Calculated properties

Task: estimate the r2SCAN result for the (100) surface of MoPt8 (I4/mmm) (8.3 Å film).
Answer: mean nearest-neighbour distance 2.684 Å, extent of the slab's atomic coordinates along the surface normal 6.882 Å and minimum nearest-neighbour distance 2.655 Å

Task: estimate the PBEsol result for a neutral vacancy on the Ce sublattice (V_Ce) in CCeMo₂Si₂ (P4/mmm) (24 atoms per supercell).
Answer: electronic DOS in a window of about ±0.4 eV centered on the Fermi energy 0.886 states/eV per atom

Task: estimate the PBEsol result for InSbSn(112̄0) (R3m) (4.2 Å thin film).
Answer: WF 4.47 eV

Task: estimate the HSE06 result for Cl₃I₂In₅(010) (C2/m) (4.8 Å thin film).
Answer: computed E_gap 3.30 eV

Q: What does HISS give for the (11-20) surface of Hf3C2 (R-3m) (8.2 Å film)?
A: The computed E_gap is 0.00 eV.

Q: What does rVV10 give for a sheet of Ga2S3 (Cmc21) (1 layer)?
A: The cleaving energy is 0.36 J m-2.

Task: estimate the MACE-MPA-0 (machine-learned potential) result for Cu₂Sc₂Zn(100) (P4/mbm) (3.5 Å thin film).
Answer: specific surface energy 1.27 J m-2

Task: estimate the r2SCAN+rVV10 result for FeIr₄Ru₄ (I4/mmm).
Answer: electronic DOS in a window of about ±0.2 eV centered on the Fermi energy 0.960 states/eV per atom, near-E_F spin polarization -17.22 % and maximum local spin moment 3.004 Bohr magnetons

Task: estimate the r2SCAN result for CrRh₂(010) (Cmcm) (6.8 Å thin film).
Answer: mean nearest-neighbour distance 2.583 Å, extent of the slab's atomic coordinates along the surface normal 5.367 Å and minimum nearest-neighbour distance 2.552 Å

Q: What does r2SCANh give for BrC₂CsN₂Ni (I4/mmm)?
A: The average volume per atom is 21.0 Å³/atom.

Task: estimate the PBEsol result for a neutral Ti-on-Ga antisite (next to 1 Cu, 3 Ga and 7 Ti) in Ti3CuGa3 (C2/m) (42-atom cell).
Answer: electronic DOS in a window of about ±0.4 eV centered on the Fermi energy 0.758 states/eV per atom

Q: What does r2SCAN+D3(BJ) give for a neutral As interstitial in In2Ga2P3As (Fmm2) (32-atom cell)?
A: The computed electronic gap between occupied and empty levels is 0.000 eV.